Relaxed structures from a DFT study of these cases:
- an O vacancy with added H near the interface of amorphous HfO2 on amorphous SiO2
- an O vacancy near the interface of amorphous HfO2 on amorphous SiO2

They can include metastable forms and reference structures, such as a clean host or a free molecule. Learned potentials proposed many of the starting structures, and made any amorphous part.

A periodic cell (HHf40O149Si35, net moment 1 μB), relaxed in r2SCAN:
225
Lattice="11 0 0 0 11 0 0 0 24.3671" pbc="T T T"
O 7.068 3.688 0.107
Si 8.016 2.362 0.192
Hf 8.053 7.353 0.163
Hf 3.338 10.768 0.206
O 1.228 3.265 0.568
O 0.83 8.74 0.593
O 7.038 1.249 0.922
Hf 4.35 7.61 0.888
O 9.335 2.783 1.08
Hf 10.613 4.609 1.147
O 6.264 8.018 1.226
O 1.672 0.274 1.269
O 9.05 8.706 1.412
Hf 10.847 10.422 1.416
O 8.74 5.823 1.49
Hf 7.277 10.083 1.483
O 4.012 0.899 1.854
O 3.47 9.287 1.859
O 9.018 0.137 1.998
Hf 2.259 2.108 2.067
O 0.672 5.862 2.277
O 4.173 3.381 2.512
O 3.465 6.715 2.465
Hf 5.671 1.957 2.691
O 0.172 1.363 2.905
O 5.851 10.798 2.927
O 7.394 3.011 2.971
O 0.215 9.136 3.018
Hf 9.252 1.877 3.114
O 9.834 4.117 3.225
Hf 7.921 4.968 3.212
Hf 1.642 7.628 3.206
O 7.551 9.134 3.31
O 1.52 3.447 3.404
Hf 9.347 8.282 3.419
Hf 3.744 10.457 3.487
O 5.999 5.503 3.622
Hf 4.03 5.096 3.663
O 2.565 1.01 3.912
Hf 0.405 4.979 4.329
O 8.363 6.662 4.332
O 8.187 0.593 4.371
O 10.934 7.093 4.401
O 2.772 8.758 4.448
O 5.376 1.698 4.623
O 2.21 5.977 4.577
Hf 6.685 10.102 4.853
Hf 1.138 1.963 4.992
O 10.018 2.314 5.166
O 4.694 10.183 5.214
O 3.901 3.886 5.306
O 9.294 9.088 5.321
O 7.663 4.418 5.438
O 6.162 8.171 5.444
O 4.498 6.288 5.561
O 0.305 0.151 5.691
Hf 6.563 6.22 5.698
O 1.297 3.868 5.816
O 10.199 5.287 6.028
Hf 9.22 0.326 6.08
Hf 4.136 8.37 6.117
Hf 9.853 7.292 6.221
Hf 4.473 2.206 6.332
O 2.45 1.639 6.605
Hf 9.101 3.607 6.572
Hf 2.778 5.153 6.574
O 7.313 10.641 6.702
O 8.068 6.794 7.056
O 0.489 8.028 7.123
O 8.399 1.822 7.155
Hf 0.841 10.069 7.244
O 2.794 9.719 7.333
O 3.177 7.021 7.441
O 4.905 0.566 7.526
O 5.944 2.891 7.579
O 9.817 10.308 7.772
O 3.449 3.688 7.924
O 5.099 8.752 7.88
O 0.016 3.042 7.993
O 1.279 5.497 8.015
O 5.856 5.77 8.05
Hf 6.786 0.98 8.225
Hf 1.847 2.248 8.486
O 8.812 4.245 8.479
O 0.907 0.466 8.692
Hf 1.696 7.402 8.787
Hf 7.81 6.038 8.945
Hf 4.037 10.341 8.934
Hf 5.135 4.009 9.224
Hf 10.84 4.627 9.216
O 9.816 6.501 9.221
Hf 4.922 7.371 9.314
O 3.344 1.279 9.491
O 0.449 8.938 9.572
O 6.108 10.454 9.586
O 8.457 1.124 9.653
O 3.203 8.486 9.65
Hf 10.112 10.815 9.739
O 6.957 7.609 9.789
O 3.811 5.789 9.903
O 5.989 2.207 10.036
O 6.888 4.636 10.187
O 1.408 3.532 10.258
O 1.084 6.26 10.477
Hf 7.986 2.914 10.579
O 9.082 9.275 10.651
O 9.856 3.706 10.884
Hf 10.421 7.673 10.868
O 4.011 3.642 10.992
Hf 7.071 9.361 10.982
O 10.873 0.906 11.151
O 3.888 10.581 11.247
O 5.141 8.331 11.265
Hf 4.196 1.669 11.382
Hf 2.607 5.067 11.426
Hf 0.294 2.635 11.882
O 8.972 6.634 11.861
Si 4.191 9.296 12.178
O 7.355 10.885 12.17
O 2.413 1.93 12.382
O 7.86 2.431 12.442
O 0.375 7.871 12.551
O 5.435 1.565 12.888
O 1.043 4.373 12.94
Si 6.997 1.185 13.049
O 3.47 5.922 12.987
O 7.255 8.198 12.955
O 2.961 8.648 12.999
Si 8.394 7.05 13.289
O 5.217 9.745 13.386
O 1.772 10.777 13.724
Si 1.827 1.365 13.825
O 0.342 1.972 13.785
O 7.721 5.855 14.136
Si 0.055 7.584 14.097
Si 6.164 8.672 14.126
O 9.659 4.143 14.258
O 9.455 7.796 14.268
Si 2.253 9.362 14.285
Si 0.257 4.55 14.397
Si 4.296 6.075 14.358
O 5.351 7.323 14.408
O 7.396 0.917 14.593
O 5.046 4.65 14.585
O 0.415 6.129 14.647
O 0.978 8.607 14.921
O 2.796 1.827 15.012
Si 8.423 4.771 15.127
O 7.045 9.357 15.287
O 3.28 9.537 15.531
O 7.224 3.845 15.735
O 3.448 6.351 15.736
O 0.771 3.877 15.774
Si 7.538 10.853 15.78
Si 5.611 3.985 15.954
O 4.944 2.551 16.279
O 9.163 5.459 16.389
O 9.057 10.927 16.362
Si 3.462 1.957 16.479
O 0.221 1.465 16.834
Si 2.593 10.194 16.883
O 6.55 0.228 16.991
Si 0.874 2.954 17.091
O 3.497 0.52 17.221
O 5.114 4.94 17.189
Si 4.19 6.286 17.186
O 2.469 2.874 17.379
Si 9.931 0.703 17.486
O 5.246 7.487 17.471
Si 8.929 5.785 17.946
H 4.694 9.758 17.967
O 7.608 6.648 18.084
O 2.557 9.101 18.057
Si 5.959 10.368 18.218
O 9.083 1.873 18.251
O 0.122 3.515 18.424
O 3.091 6.478 18.363
O 10.188 6.613 18.508
Si 6.431 7.58 18.578
O 6.946 9.111 18.582
O 10.372 10.651 18.642
O 8.69 4.426 18.782
Si 9.655 3.17 19.055
Si 2.648 7.875 19.093
O 5.897 0.338 19.498
O 1.224 7.654 19.758
Si 10.681 7.268 19.893
O 5.949 7.096 20.055
Si 9.86 10.236 20.129
O 9.863 8.626 20.241
O 3.69 8.346 20.251
O 8.374 10.789 20.411
Si 6.969 0.535 20.671
O 9.655 2.913 20.668
O 7.181 2.117 20.823
O 10.494 6.186 21.093
Si 4.785 7.514 21.108
O 10.853 10.913 21.218
Si 8.35 2.87 21.639
O 3.998 6.23 21.695
O 7.808 4.339 22.031
O 6.31 10.953 22.019
O 5.464 8.448 22.267
O 0.977 1.877 22.605
O 1.03 7.514 22.644
Si 0.409 0.341 22.664
O 5.209 4.186 22.728
Si 10.668 6.575 22.662
O 2.595 4.111 22.767
Si 3.89 5.122 22.886
O 8.557 2.053 23.043
Si 6.163 9.715 23.012
O 1.716 10.291 22.959
O 9.416 7.433 23.145
Si 6.694 4.623 23.186
Si 1.979 2.8 23.504
O 6.761 6.156 23.602
Si 1.595 8.69 23.563
O 10.784 5.322 23.692
O 3.199 8.628 23.831
O 7.537 9.346 23.787
O 10.446 0.047 23.897
O 3.12 1.792 24.069
O 3.915 5.926 24.279
O 5.288 10.242 24.293

A periodic cell (HHf40O149Si35, net moment 1 μB), relaxed in r2SCAN:
225
Lattice="11 0 0 0 11 0 0 0 24.3671" pbc="T T T"
O 7.066 3.712 0.081
Hf 8.067 7.381 0.142
Si 8.017 2.389 0.188
Hf 3.344 10.785 0.231
O 1.211 3.277 0.579
O 0.832 8.754 0.61
O 7.043 1.277 0.923
Hf 4.354 7.621 0.913
O 9.329 2.817 1.086
Hf 10.607 4.643 1.145
O 6.27 8.032 1.222
O 1.673 0.284 1.293
O 9.053 8.725 1.415
Hf 10.844 10.437 1.427
O 8.738 5.845 1.479
Hf 7.277 10.106 1.488
O 4.008 0.924 1.874
O 3.488 9.311 1.877
O 9.017 0.159 2.007
Hf 2.249 2.128 2.081
O 0.664 5.889 2.288
O 4.167 3.403 2.526
O 3.457 6.742 2.49
Hf 5.667 1.981 2.706
O 0.169 1.395 2.913
O 5.853 10.826 2.939
O 7.388 3.039 2.974
O 0.208 9.159 3.034
Hf 9.249 1.905 3.118
O 9.825 4.148 3.23
Hf 7.912 4.996 3.204
Hf 1.635 7.651 3.227
O 7.547 9.156 3.313
O 1.519 3.476 3.416
Hf 9.341 8.303 3.43
Hf 3.74 10.484 3.505
O 5.988 5.528 3.625
Hf 4.02 5.114 3.675
O 2.558 1.036 3.929
Hf 0.394 5.004 4.34
O 8.352 6.683 4.333
O 8.185 0.619 4.38
O 10.925 7.118 4.42
O 2.764 8.789 4.463
O 5.371 1.728 4.639
O 2.2 6.004 4.594
Hf 6.685 10.124 4.861
Hf 1.132 1.994 5.006
O 10.009 2.346 5.173
O 4.696 10.209 5.227
O 3.894 3.911 5.322
O 9.277 9.107 5.334
O 7.645 4.441 5.438
O 6.157 8.196 5.451
O 4.491 6.314 5.576
O 0.294 0.182 5.7
Hf 6.556 6.245 5.7
O 1.29 3.896 5.828
O 10.186 5.313 6.037
Hf 9.211 0.358 6.094
Hf 4.132 8.399 6.132
Hf 9.842 7.317 6.243
Hf 4.468 2.233 6.35
O 2.441 1.665 6.622
Hf 9.081 3.638 6.574
Hf 2.773 5.181 6.587
O 7.306 10.67 6.713
O 8.052 6.812 7.068
O 0.479 8.07 7.137
O 8.391 1.85 7.17
O 2.788 9.747 7.341
Hf 0.839 10.109 7.253
O 4.896 0.592 7.541
O 3.18 7.045 7.467
O 5.934 2.915 7.605
O 9.812 10.342 7.788
O 3.439 3.717 7.943
O 5.092 8.784 7.89
O 0.013 3.064 8.005
O 1.265 5.532 8.008
O 5.843 5.788 8.079
Hf 6.778 1.004 8.24
Hf 1.842 2.275 8.503
O 8.808 4.284 8.474
O 0.906 0.487 8.717
Hf 1.677 7.434 8.795
Hf 7.797 6.06 8.968
Hf 4.031 10.37 8.95
Hf 10.831 4.659 9.209
O 9.814 6.542 9.202
Hf 5.119 4.031 9.258
Hf 4.902 7.393 9.317
O 3.34 1.312 9.511
O 0.43 8.965 9.607
O 6.101 10.478 9.598
O 8.435 1.14 9.671
O 3.183 8.518 9.655
O 6.934 7.638 9.792
Hf 10.104 10.828 9.759
O 3.807 5.81 9.936
O 5.97 2.23 10.067
O 6.883 4.648 10.205
O 1.397 3.57 10.267
O 1.073 6.28 10.471
Hf 7.964 2.919 10.613
O 9.066 9.295 10.68
O 9.829 3.748 10.885
Hf 10.4 7.679 10.876
O 3.987 3.669 11.04
Hf 7.048 9.374 10.995
O 10.829 0.955 11.163
O 5.109 8.344 11.271
O 3.897 10.607 11.258
Hf 4.172 1.69 11.415
Hf 2.597 5.11 11.463
O 8.91 6.62 11.793
Hf 0.272 2.688 11.867
Si 4.152 9.307 12.186
O 7.326 10.876 12.217
O 2.365 1.898 12.383
O 7.847 2.425 12.474
O 0.342 7.749 12.578
O 5.417 1.572 12.918
O 7.217 8.16 12.943
O 2.854 8.717 12.935
O 1.045 4.399 12.954
O 3.456 5.959 13.04
Si 6.977 1.184 13.089
Si 8.342 6.985 13.24
O 5.181 9.714 13.409
O 1.463 10.762 13.637
Si 1.724 1.327 13.8
O 0.3 2.07 13.793
O 7.675 5.761 14.051
Si 0.011 7.494 14.128
Si 6.16 8.66 14.131
O 9.403 7.682 14.25
Si 2.07 9.398 14.207
O 9.664 4.128 14.328
Si 0.274 4.492 14.439
Si 4.298 6.069 14.408
O 5.348 7.321 14.474
O 7.367 0.921 14.637
O 5.049 4.638 14.585
O 0.416 6.073 14.732
O 0.887 8.576 14.922
O 2.743 1.651 14.986
Si 8.391 4.765 15.123
O 7.082 9.353 15.258
O 3.124 9.697 15.353
O 7.223 3.8 15.726
O 0.822 3.821 15.807
O 3.481 6.296 15.816
Si 7.553 10.835 15.803
Si 5.604 3.888 15.914
O 4.953 2.43 16.115
Si 3.493 1.813 16.405
O 9.035 5.566 16.373
O 9.081 10.903 16.354
H 5.048 9.265 16.563
O 0.269 1.378 16.818
Si 3.708 9.809 16.846
O 6.606 0.172 17.059
Si 0.941 2.854 17.093
O 3.638 0.403 17.168
O 5.074 4.736 17.212
Si 4.202 6.108 17.267
O 2.538 2.722 17.351
Si 9.96 0.666 17.483
O 5.311 7.248 17.587
O 2.801 8.925 17.847
Si 8.986 5.81 17.96
O 9.132 1.854 18.243
O 7.748 6.731 18.324
Si 5.86 10.389 18.267
O 0.215 3.422 18.44
O 3.106 6.338 18.443
O 10.311 6.578 18.464
O 10.389 10.62 18.644
O 8.788 4.408 18.729
Si 6.431 7.497 18.726
O 6.734 9.08 18.702
Si 9.724 3.143 19.045
Si 2.728 7.827 19.03
O 5.876 0.397 19.523
O 1.268 7.784 19.659
Si 10.756 7.287 19.845
Si 9.864 10.216 20.127
O 5.963 6.99 20.195
O 3.749 8.328 20.2
O 9.876 8.603 20.216
O 8.366 10.761 20.38
Si 6.986 0.545 20.67
O 9.691 2.92 20.665
O 7.227 2.122 20.816
O 10.598 6.21 21.058
Si 4.769 7.512 21.162
O 10.838 10.899 21.234
Si 8.384 2.886 21.634
O 3.916 6.286 21.768
O 7.827 4.355 22.011
O 6.334 10.976 22.028
O 5.437 8.49 22.289
O 0.977 1.883 22.611
Si 10.694 6.596 22.638
O 1.044 7.551 22.644
Si 0.408 0.346 22.67
O 5.215 4.233 22.692
O 2.596 4.121 22.798
Si 3.883 5.136 22.922
O 8.582 2.08 23.046
Si 6.163 9.745 23.023
O 1.724 10.308 22.976
O 9.421 7.435 23.106
Si 6.707 4.651 23.158
Si 1.968 2.809 23.521
O 6.78 6.183 23.576
Si 1.603 8.711 23.582
O 10.803 5.351 23.685
O 7.541 9.365 23.789
O 10.449 0.057 23.907
O 3.205 8.641 23.859
O 3.11 1.808 24.094
O 3.942 5.912 24.331
O 5.299 10.282 24.306

A periodic cell (HHf40O149Si35, net moment 1 μB), relaxed in r2SCAN:
225
Lattice="11 0 0 0 11 0 0 0 24.3671" pbc="T T T"
O 7.056 3.715 0.099
Si 7.993 2.38 0.197
Hf 8.055 7.368 0.156
Hf 3.314 10.776 0.226
O 1.228 3.287 0.582
O 0.791 8.761 0.563
O 7.006 1.267 0.919
Hf 4.348 7.634 0.903
O 9.316 2.802 1.081
Hf 10.607 4.627 1.145
O 6.271 8.003 1.239
O 1.655 0.283 1.274
O 9.045 8.734 1.399
Hf 10.823 10.43 1.408
O 8.738 5.845 1.494
Hf 7.259 10.086 1.483
O 4.001 0.894 1.869
O 3.418 9.281 1.89
O 8.996 0.158 1.985
Hf 2.251 2.114 2.076
O 0.67 5.87 2.276
O 4.166 3.382 2.515
O 3.468 6.717 2.471
Hf 5.662 1.959 2.695
O 0.159 1.373 2.905
O 5.843 10.792 2.932
O 7.383 3.018 2.976
O 0.211 9.137 3.004
Hf 9.241 1.887 3.114
O 9.829 4.125 3.224
Hf 7.917 4.978 3.217
Hf 1.65 7.64 3.212
O 7.548 9.129 3.301
O 1.516 3.451 3.412
Hf 9.345 8.278 3.405
Hf 3.736 10.461 3.504
O 5.996 5.499 3.639
Hf 4.026 5.096 3.671
O 2.551 1.01 3.919
Hf 0.401 4.986 4.329
O 8.368 6.662 4.335
O 8.18 0.592 4.369
O 10.935 7.101 4.397
O 2.759 8.762 4.473
O 5.358 1.689 4.623
O 2.207 5.978 4.579
Hf 6.686 10.086 4.853
Hf 1.127 1.967 4.997
O 10.01 2.317 5.168
O 4.697 10.172 5.221
O 3.89 3.879 5.309
O 9.285 9.091 5.303
O 7.668 4.419 5.447
O 6.161 8.157 5.447
O 4.489 6.281 5.566
O 0.296 0.15 5.687
Hf 6.554 6.206 5.72
O 1.287 3.871 5.821
O 10.197 5.294 6.03
Hf 9.212 0.324 6.077
Hf 4.133 8.36 6.122
Hf 9.848 7.299 6.208
Hf 4.461 2.197 6.334
O 2.435 1.631 6.608
Hf 9.11 3.605 6.579
Hf 2.77 5.146 6.579
O 7.311 10.631 6.7
O 8.389 1.822 7.147
O 8.076 6.798 7.061
O 0.482 8.026 7.122
Hf 0.837 10.069 7.239
O 2.788 9.707 7.342
O 3.17 7.013 7.444
O 4.898 0.555 7.526
O 5.936 2.885 7.568
O 9.812 10.291 7.763
O 3.44 3.675 7.924
O 5.098 8.739 7.883
O 0.011 3.044 7.995
O 1.276 5.492 8.03
O 5.862 5.765 8.025
Hf 6.778 0.971 8.222
Hf 1.837 2.238 8.491
O 8.809 4.228 8.497
O 0.89 0.461 8.69
Hf 1.687 7.4 8.785
Hf 7.817 6.038 8.941
Hf 4.038 10.323 8.934
Hf 5.133 3.995 9.219
Hf 10.842 4.62 9.236
O 9.813 6.484 9.263
Hf 4.918 7.351 9.313
O 3.337 1.261 9.484
O 8.459 1.115 9.632
O 0.449 8.93 9.578
O 6.107 10.44 9.587
O 3.201 8.465 9.653
Hf 10.097 10.791 9.736
O 6.955 7.594 9.793
O 3.82 5.76 9.895
O 5.991 2.199 10.015
O 6.878 4.639 10.175
O 1.409 3.514 10.266
Hf 8.002 2.925 10.529
O 1.096 6.258 10.497
O 9.077 9.241 10.648
O 9.872 3.688 10.89
Hf 10.45 7.668 10.907
O 4.009 3.618 10.992
Hf 7.067 9.342 10.987
O 10.857 0.878 11.152
O 3.884 10.556 11.234
O 5.134 8.299 11.261
Hf 4.188 1.646 11.37
Hf 2.611 5.046 11.423
Hf 0.296 2.596 11.897
O 9.052 6.603 11.931
O 7.406 10.892 12.129
Si 4.195 9.279 12.173
O 2.399 1.863 12.368
O 7.86 2.458 12.393
O 0.409 7.932 12.584
O 5.449 1.539 12.854
O 7.296 8.167 12.939
Si 7.021 1.196 12.986
O 1.056 4.334 12.961
O 3.498 5.913 12.959
O 2.982 8.676 13.044
Si 8.459 7.058 13.339
O 5.277 9.734 13.331
O 0.345 1.916 13.79
Si 1.86 1.389 13.864
O 1.923 10.809 13.984
Si 0.118 7.616 14.132
Si 6.195 8.651 14.093
O 7.762 5.893 14.207
O 9.662 4.14 14.274
Si 4.313 6.061 14.336
O 9.511 7.835 14.307
Si 0.263 4.545 14.414
O 5.365 7.314 14.394
Si 2.371 9.342 14.41
O 7.444 0.95 14.525
O 5.068 4.642 14.583
O 0.435 6.128 14.633
O 2.819 2.046 14.962
O 1.075 8.586 14.993
Si 8.44 4.766 15.164
O 7.1 9.364 15.218
O 3.512 9.393 15.553
O 3.417 6.321 15.685
Si 7.582 10.868 15.684
O 0.745 3.864 15.799
O 7.223 3.86 15.771
Si 5.603 3.975 15.965
O 4.958 2.532 16.298
O 9.091 10.955 16.31
O 9.201 5.413 16.436
Si 3.445 1.986 16.451
O 6.545 0.212 16.883
O 0.242 1.438 16.891
O 3.341 0.517 17.075
Si 0.878 2.942 17.119
Si 3.594 9.931 17.086
O 5.039 4.913 17.188
Si 4.099 6.244 17.161
O 2.476 2.883 17.4
Si 9.904 0.719 17.502
O 5.131 7.467 17.45
H 4.886 9.729 17.665
Si 8.858 5.785 17.964
O 7.441 6.501 17.988
O 2.505 9.111 17.963
O 9.068 1.942 18.202
O 2.98 6.464 18.314
Si 6.967 10.61 18.331
O 0.132 3.525 18.452
O 10.018 6.734 18.533
Si 6.352 7.528 18.513
O 6.982 8.999 18.457
O 10.268 10.689 18.705
O 8.701 4.456 18.861
Si 2.574 7.891 19.025
Si 9.661 3.189 19.068
O 6.016 0.205 19.514
O 1.142 7.713 19.683
Si 10.612 7.325 19.905
O 5.902 7.123 20.02
O 3.622 8.337 20.193
Si 9.835 10.282 20.219
O 9.825 8.675 20.333
O 9.637 2.868 20.671
O 8.373 10.798 20.701
Si 6.934 0.547 20.803
O 7.131 2.136 20.859
O 10.485 6.212 21.085
Si 4.732 7.543 21.067
O 10.907 10.96 21.22
Si 8.337 2.874 21.647
O 3.968 6.26 21.685
O 7.825 4.354 22.028
O 6.17 0.025 22.114
O 5.413 8.491 22.218
O 0.995 1.915 22.618
O 1.038 7.533 22.621
Si 0.43 0.381 22.676
O 5.216 4.223 22.698
Si 10.675 6.593 22.656
O 2.607 4.138 22.788
Si 3.897 5.155 22.881
Si 6.105 9.713 23.034
O 1.728 10.32 22.97
O 8.534 2.058 23.051
Si 6.7 4.649 23.171
O 9.431 7.455 23.153
Si 1.991 2.83 23.525
O 6.775 6.185 23.57
Si 1.586 8.708 23.553
O 10.793 5.339 23.687
O 3.183 8.639 23.846
O 7.504 9.35 23.765
O 10.449 0.085 23.894
O 3.121 1.812 24.098
O 3.944 5.957 24.275
O 5.261 10.174 24.363

A periodic cell (HHf40O149Si35, charge -1), relaxed in r2SCAN:
225
Lattice="11 0 0 0 11 0 0 0 24.3671" pbc="T T T"
O 7.049 3.664 0.128
Si 7.989 2.333 0.199
Hf 8.005 7.347 0.156
Hf 3.32 10.775 0.211
O 1.185 3.264 0.594
O 0.802 8.749 0.625
O 7.008 1.229 0.933
Hf 4.299 7.6 0.886
O 9.309 2.755 1.083
Hf 10.558 4.608 1.155
O 6.211 8.035 1.191
O 1.646 0.282 1.276
O 8.998 8.692 1.407
O 8.693 5.825 1.509
Hf 7.245 10.079 1.479
Hf 10.824 10.44 1.461
O 3.487 9.305 1.846
O 3.988 0.901 1.864
O 8.974 0.118 2.027
Hf 2.232 2.105 2.09
O 0.635 5.84 2.28
O 4.132 3.379 2.533
O 3.428 6.712 2.472
Hf 5.637 1.954 2.717
O 0.12 1.309 2.923
O 5.829 10.796 2.939
O 7.362 3.003 2.993
O 0.171 9.122 3.035
Hf 9.211 1.863 3.145
O 9.797 4.102 3.228
Hf 1.598 7.608 3.227
Hf 7.886 4.966 3.257
O 7.497 9.107 3.304
O 1.462 3.411 3.427
Hf 9.298 8.27 3.421
Hf 3.725 10.449 3.501
O 5.969 5.495 3.649
Hf 4.003 5.097 3.693
O 2.524 0.989 3.924
Hf 0.367 4.953 4.345
O 8.154 0.579 4.399
O 8.343 6.656 4.358
O 10.9 7.077 4.399
O 2.753 8.75 4.433
O 5.325 1.691 4.637
O 2.171 5.959 4.58
Hf 6.664 10.072 4.873
Hf 1.104 1.932 5.03
O 9.989 2.309 5.185
O 4.673 10.174 5.229
O 3.865 3.869 5.319
O 9.239 9.085 5.318
O 7.646 4.42 5.473
O 6.13 8.148 5.474
O 4.46 6.273 5.58
O 0.266 0.136 5.762
O 1.265 3.852 5.83
Hf 6.524 6.199 5.779
O 10.172 5.281 6.043
Hf 9.18 0.308 6.122
Hf 4.099 8.368 6.148
Hf 9.824 7.289 6.22
Hf 4.437 2.191 6.365
O 2.411 1.626 6.634
Hf 9.088 3.593 6.626
Hf 2.739 5.135 6.594
O 7.269 10.626 6.724
O 8.059 6.82 7.086
O 0.445 8.022 7.129
O 8.352 1.816 7.169
Hf 0.791 10.06 7.341
O 3.094 7.024 7.404
O 2.749 9.72 7.366
O 4.866 0.552 7.567
O 5.912 2.882 7.584
O 9.749 10.296 7.821
O 3.423 3.668 7.932
O 5.064 8.733 7.906
O 10.975 3.055 8.001
O 1.258 5.473 8.043
O 5.864 5.793 8.022
Hf 6.74 0.954 8.277
Hf 1.806 2.233 8.525
O 8.779 4.255 8.526
O 0.821 0.493 8.751
Hf 1.66 7.39 8.795
Hf 7.806 6.099 8.985
Hf 4.022 10.315 8.997
Hf 5.112 4.007 9.232
Hf 10.815 4.63 9.257
O 9.813 6.509 9.262
Hf 4.918 7.368 9.367
O 3.301 1.246 9.524
O 0.429 8.942 9.559
O 8.44 1.167 9.65
O 3.171 8.452 9.652
O 6.055 10.458 9.677
O 6.951 7.644 9.845
Hf 10.008 10.819 9.804
O 3.815 5.754 9.877
O 5.979 2.224 10.029
O 6.845 4.684 10.188
O 1.384 3.494 10.27
Hf 7.971 2.978 10.546
O 1.077 6.252 10.503
O 9.044 9.247 10.714
O 9.865 3.691 10.903
Hf 10.439 7.699 10.932
O 3.989 3.603 10.988
O 10.831 0.864 11.221
Hf 7.016 9.354 11.215
O 5.071 8.27 11.274
O 3.837 10.54 11.301
Hf 4.184 1.632 11.411
Hf 2.591 5.035 11.423
Hf 0.279 2.598 11.919
O 9.088 6.581 11.93
O 7.553 0.019 12.117
Si 4.233 9.28 12.249
O 2.409 1.887 12.428
O 7.824 2.587 12.419
O 0.452 7.979 12.581
O 5.481 1.53 12.86
O 1.063 4.338 12.936
O 3.452 5.878 12.949
Si 7.076 1.265 13.022
O 7.344 8.168 12.965
O 3.076 8.722 13.215
O 5.484 9.749 13.197
Si 8.468 7.054 13.335
O 0.345 1.991 13.838
Si 1.836 1.4 13.909
O 1.784 10.813 13.934
O 5.456 7.224 14.09
Si 0.169 7.616 14.127
O 7.775 5.87 14.186
O 9.704 4.165 14.279
Si 4.37 6.07 14.265
O 9.568 7.744 14.314
Si 6.219 8.719 14.32
Si 0.303 4.564 14.404
Si 2.34 9.426 14.495
O 7.527 1.102 14.563
O 5.042 4.606 14.561
O 0.549 6.136 14.603
O 7.59 9.502 14.939
O 1.081 8.587 15.039
O 2.808 1.955 15.055
Si 8.46 4.774 15.151
O 3.523 6.415 15.644
H 5.513 8.956 15.581
Si 7.796 10.928 15.637
O 3.4 9.683 15.667
O 0.781 3.932 15.816
O 7.244 3.872 15.764
Si 5.624 3.98 15.937
O 9.283 0.096 16.278
O 4.986 2.54 16.308
O 9.207 5.441 16.425
Si 3.462 2.051 16.53
O 6.754 0.141 16.857
O 0.401 1.537 16.949
Si 4.139 6.267 17.133
Si 0.946 3.068 17.163
O 5.084 4.94 17.158
Si 3.726 10.085 17.205
O 3.354 0.663 17.325
O 2.55 3.068 17.416
Si 10.064 0.787 17.498
O 5.162 7.461 17.534
Si 8.924 5.816 17.957
O 7.585 6.671 18.046
Si 5.91 10.369 17.988
O 2.702 9.178 18.082
O 9.17 1.942 18.238
O 2.988 6.479 18.268
O 0.159 3.615 18.491
O 10.168 6.672 18.507
Si 6.38 7.541 18.595
O 6.769 9.098 18.568
O 10.428 10.692 18.643
O 8.701 4.479 18.835
Si 9.682 3.229 19.086
Si 2.663 7.889 19.05
O 5.868 0.363 19.286
O 1.22 7.745 19.706
Si 10.69 7.318 19.882
O 5.978 7.029 20.087
Si 9.847 10.27 20.098
O 3.712 8.26 20.241
O 9.857 8.662 20.243
O 8.338 10.793 20.264
Si 6.904 0.484 20.509
O 9.604 2.908 20.689
O 7.121 2.055 20.792
O 10.515 6.221 21.075
Si 4.788 7.437 21.121
O 10.763 10.948 21.252
Si 8.274 2.816 21.623
O 3.987 6.153 21.682
O 6.247 10.803 21.817
O 7.716 4.28 22.019
O 5.428 8.358 22.311
O 0.917 1.878 22.638
Si 0.345 0.344 22.695
Si 10.634 6.579 22.658
O 0.986 7.53 22.668
O 2.534 4.099 22.775
O 5.15 4.13 22.794
Si 3.842 5.085 22.903
O 8.488 2.012 23.037
Si 6.127 9.688 22.95
O 1.659 10.296 22.969
O 9.359 7.414 23.124
Si 6.646 4.58 23.208
Si 1.926 2.795 23.53
O 6.727 6.114 23.615
Si 1.551 8.705 23.586
O 10.741 5.324 23.691
O 3.157 8.637 23.839
O 7.493 9.35 23.763
O 10.398 0.044 23.937
O 3.081 1.799 24.08
O 5.25 10.309 24.183
O 3.85 5.921 24.275
